First-principles data

rSCAN run on AuAg(010) in Pmmn, 12.1-Å-thick slab (remark: doubtful: it includes the strain energy of another functional's geometry) finished: surface formation energy = 1.01 J m-2
PBE+D4 run on Au4Ag in R-3m, (10-11) surface, 5.0 Å film (remark: doubtful: it includes the strain energy of another functional's geometry) finished: surface formation energy = 1.42 J m-2
PW91 run on Ge4Si3C(11-20) in P3m1, 3.8-Å-thick slab (remark: doubtful: it includes the strain energy of another functional's geometry) finished: surface formation energy = 0.67 J m-2
PBE run on Ti2Al2CN(010) in Imm2, 6.2-Å-thick slab (remark: doubtful: it includes the strain energy of another functional's geometry) finished: surface formation energy = 1.18 J m-2
CHGNet 0.3.0 (machine-learned potential) run on Sr2NI(11-20) in R-3m, 7.9-Å-thick slab finished: surface formation energy = 0.32 J m-2
PBEsol run on Pd2Ni3(001) in Immm, 13.3-Å-thick slab finished: surface formation energy = 1.93 J m-2
PET-OMAD-S (machine-learned potential) run on TiGeSi in F222, (110) surface, 4.2 Å film finished: surface formation energy = 1.97 J m-2
PET-MAD-S 1.6 (machine-learned potential) run on W3GeSi5(010) in Imm2, 4.9-Å-thick slab finished: surface formation energy = 2.84 J m-2
PBEsol run on CaPd2As2 in I4/mmm, (100) surface, 8.6 Å film finished: surface formation energy = 0.92 J m-2
PBE run on Cu3In2AlO6 in C2/m, (100) surface, 14.3 Å film finished: surface formation energy = 1.59 J m-2
PBEsol run on CsI(001) in Fm-3m, 3.8-Å-thick slab finished: surface formation energy = 0.09 J m-2
SevenNet-l3i5 (machine-learned potential) run on MnFeTe2(10-10) in P-3m1, 14.4-Å-thick slab finished: surface formation energy = 0.24 J m-2
PBE run on baddeleyite (ZrO2), (001) slab, 10.3-Å-thick slab (remark: doubtful: it includes the strain energy of another functional's geometry) finished: surface formation energy = 1.22 J m-2 [experiment: ZrO2 (monoclinic, P21/c): mean surface energy = 2.9 J/m² (surface enthalpy, hydrated surface, averaged over facets, calorimetry on nanoparticles)]
PBE+U run on Y2Ni2BiSb in R3m, (11-20) surface, 9.1 Å film (remark: doubtful: it includes the strain energy of another functional's geometry) finished: surface formation energy = 1.14 J m-2
PBEsol run on hexagonal close-packed Li(0001), 10.2-Å-thick slab (remark: doubtful: it includes the strain energy of another functional's geometry) finished: surface formation energy = 0.55 J m-2
r2SCAN run on chalcopyrite AgGaSe2 in I-42d, (110) surface, 4.2 Å film (remark: doubtful: it includes the strain energy of another functional's geometry) finished: surface formation energy = 0.29 J m-2
PET-OMAD-S+D3(BJ) (machine-learned potential) run on Na3VO4(100) in I-42m, 7.5-Å-thick slab finished: surface formation energy = 1.11 J m-2
PET-OMat-S (machine-learned potential) run on PtGe2(010) in Pnnm, 12.6-Å-thick slab finished: surface formation energy = 0.91 J m-2
vdW-DF-cx run on TaNbN2(11-20) in P-6m2, 5.8-Å-thick slab (remark: doubtful: it includes the strain energy of another functional's geometry) finished: surface formation energy = 3.66 J m-2
r2SCAN run on Mg4SiGe(101) in P4/mmm, 10.9-Å-thick slab finished: surface formation energy = 0.66 J m-2
PBEsol run on HfTaNbC3(010) in Imm2, 6.7-Å-thick slab finished: surface formation energy = 1.76 J m-2
LAK run on Ag2Se(100) in Cmcm, 4.5-Å-thick slab (remark: doubtful: it includes the strain energy of another functional's geometry) finished: surface formation energy = 0.20 J m-2
PBE run on stishovite (SiO2) in P42/mnm, (110) surface, 15.0 Å film finished: surface formation energy = 1.08 J m-2 [experiment: SiO2 (amorphous): mean surface energy = 0.26 J/m² (296 K, total surface energy, anhydrous, heat of solution)]
PBEsol run on NiAs-type IrSn(10-10), 3.5-Å-thick slab finished: surface formation energy = 1.53 J m-2